{"compound": "K2HfF6", "space_group": "P-62m", "method": "r²SCAN", "V/N [A^3/atom]": 13.5}